Q: What does HSE06, on the structure from r2SCAN, of the electrons alone, at long wavelengths give for Li3 O12 Ta4 [P1]?
A: The birefringence Δn is 0.094 and the optical refractive index is 2.145.

Q: What does r2SCAN, of the electrons alone, at long wavelengths give for Ag1 In1 O8 Se2 [C2/m]?
A: The birefringence Δn is 0.073 and the optical refractive index is 1.811.

Q: What does r2SCAN0, of the electrons alone, at long wavelengths give for Ba1 O2 Zn1 [P3121]?
A: The birefringence Δn is 0.009 and the optical refractive index is 1.858.

Q: What does HSE06, on the structure from r2SCAN, of the electrons alone, at long wavelengths give for Ca1 Gd2 O4 [Pnma]?
A: The birefringence Δn is 0.045 and the optical refractive index is 1.986.

Task: estimate the PBEsol+U, on the structure from r2SCAN, of the electrons alone, at long wavelengths result for FeAs2S4 [Pnma].
Answer: birefringence Δn 0.924 and optical refractive index 3.340

Q: What does r2SCAN, of the electrons alone, at long wavelengths give for Ca2 O8 Pd3 [C2/m]?
A: The birefringence Δn is 0.621 and the optical refractive index is 2.497.

Task: estimate the r2SCANh, of the electrons alone, at long wavelengths result for 2H delafossite CuAlO2.
Answer: birefringence Δn 0.319 and optical refractive index 2.199

Task: estimate the r2SCANh, of the electrons alone, at long wavelengths result for MgHgTe2 [R3m].
Answer: birefringence Δn 0.173 and optical refractive index 2.790